crystal  space group  functional  crystal density [g/cm3]  decomposition energy ΔE_d (compound minus competing phases) [meV/atom]  cohesive energy (E_coh) [eV atom⁻¹]  experiment
Na2Se2  P63/mmc  r2SCAN+rVV10  3.43  -12  2.90  density = 3.35 g/cm³ (Li2O2 type)